Simulation summary

Compound, Functional, Remark, Result
a-SiO1.5N0.33, r²SCAN, a learned potential made the glass, static relative permittivity 4.60
a-TiO2-GeO2 (molar ratio 89:11), r2SCAN with HSE06's shift, a learned potential made the glass, computed optical band gap (Tauc) 4.09 eV; n (λ = 633 nm) 2.325
a-Si0.92B0.08O0.28N1.12, r²SCAN, a learned potential made the glass, static relative permittivity 7.66
"a-HfO2–TiO2–SrO (50 mol% HfO2, 30 mol% TiO2, 20 mol% SrO)", r2SCAN with HSE06's shift, a learned potential made the glass, computed optical band gap (Tauc) 4.51 eV; n (λ = 633 nm) 2.104